## Pb5ZnSTe5 in P3m1
DFT-r2SCAN results
density: 6.026 g/cm³
mean distance to the nearest neighbour: 2.903 Å
lattice constant a: 4.374 Å
lattice constant c: 29.46 Å
mean distance from the Pb site to its 4 nearest neighbours: 3.137 Å

## Al4BAs4Sb in R3m
DFT-r2SCAN results
density: 4.013 g/cm³
mean distance to the nearest neighbour: 2.403 Å
lattice constant a: 3.972 Å
lattice constant c: 49.07 Å
mean distance from the Al site to its 4 nearest neighbours: 2.466 Å

## germanium monotelluride (GeTe) in Pmma
r²SCAN+D3(BJ) results
density: 4.857 g/cm³
mean distance to the nearest neighbour: 2.554 Å
lattice constant a: 4.252 Å
lattice constant b: 3.885 Å
lattice constant c: 8.288 Å
mean distance from the Te site to its 2 nearest neighbours: 2.592 Å
experimental value: GeTe (R3m): density = 6.2 g/cm³ (approximate)

## C4H6Se2 in P21/c
HSE06+D3 results
density: 2.177 g/cm³
mean distance to the nearest neighbour: 1.263 Å
lattice constant a: 4.204 Å
lattice constant b: 15.70 Å
lattice constant c: 9.940 Å
β of the conventional cell: 99.56 °

## ZrNb2VN4 in P2/m, AFM, alternating (001) planes
DFT-r2SCAN results
density: 7.408 g/cm³
mean distance to the nearest neighbour: 2.186 Å

## Zr2Rh4CoNi in Cmmm
DFT-r2SCAN results
density: 10.24 g/cm³
mean distance to the nearest neighbour: 2.708 Å
lattice constant a: 7.556 Å
lattice constant b: 7.815 Å
lattice constant c: 3.910 Å
mean distance from the Co site to its 12 nearest neighbours: 2.727 Å

## Hg3Zn3Se5Te in P3m1
DFT-PBEsol results
density: 6.871 g/cm³
mean distance to the nearest neighbour: 2.539 Å
lattice constant a: 4.203 Å
lattice constant c: 20.86 Å
mean distance from the Hg site to its 4 nearest neighbours: 2.636 Å

## RbSiTe2 in I4/mcm
DFT-r2SCAN results
density: 4.482 g/cm³
mean distance to the nearest neighbour: 2.881 Å
lattice constant a: 8.863 Å
lattice constant c: 6.957 Å
mean distance from the Si site to its 4 nearest neighbours: 2.682 Å